Computed values

crystal; case; theory; largest paramagnetic-state d-shell local moment at long times [μB]; largest instantaneous d-shell magnetic moment [μB]
L12 AgPt3; titanium dopant on a silver site, site fraction 1/8; PBEsol+DMFT; 0.051; 1.540